At the DFT-r2SCAN level, Li2C2N2TeSe (P3m1) shows a mass density of 2.174 g cm⁻³, a ⟨d_NN⟩ of 1.544 angstrom, a lattice constant a of 4.612 angstrom, a cell length c of 22.60 angstrom and an avg. 1NN shell distance (Li site) of 1.931 angstrom.